DFT results

Within HSE06, a tin-on-hafnium substitution neighboring a niobium-on-hafnium substitution (Sn_Hf–Nb_Hf) in baddeleyite-type hafnia (spin-1/2 center with charge 0 and roughly C1 symmetry) is found to have a net spin on all the Hf atoms of 0.03 electrons, a net spin on all the Nb atoms of 0.76 electrons, a net spin on all the O atoms of 0.19 electrons and a net spin on all the Sn atoms of 0.02 electrons.